Simulation summary

Crystal; Space group; Method; B_0 [GPa]
PtHfSi2; Pmn2_1, #31; MACE-MPA-0 (machine-learned potential); 156